Simulation summary

Crystal  Symmetry  Theory  Remark  E_mix (ref. K₂TeO₃ and Na₂TeO₃, both P-3) [meV atom⁻¹]
KNaTeO3  P3  MS2  doubtful: it includes the strain energy of another functional's geometry  24.16
K3NaTe2O6  P-3  DFT-PBEsol  -  6.883
ordered K₀.₅Na₁.₅TeO₃  P-3  DFT-PBEsol  doubtful: the cell and its end members may not have kept one structure  17.64